DFT results

Compound	Symmetry	Theory	Mixing energy relative to Cd3SnS2Se2 and Cd3SnS2Te2 in the Pmm2 structure [meV atom⁻¹]
orthorhombic SnCd3S2TeSe	Pmm2	PET-OMat-S (machine-learned potential)	7.731